First-principles data

TiGeTe₆ (C2/m, no. 12), Pdᵢ center by the study of a defect (r²SCAN+rVV10, against HSE06's band edges) -> defect formation enthalpy at mid-gap E_F under the growth conditions most favourable to the defect 0.59 eV, interstitial formation energy at mid-gap (elemental reference) -0.38 eV